DFT results

orthorhombic Nb₃Co₂Au₃ in Pmma by r2SCAN => largest atom-resolved magnetic moment 1.50 μB, magnetisation μ_0M 0.00 T, magnitude of the spin polarisation P at the Fermi energy 0.00 %